Computed values

We ran r2SCAN+D3(BJ) on HfSnTe4 (space group C2/m, No. 12) and found that its average Te-site bond length (3 nearest neighbors) is 2.927 Å.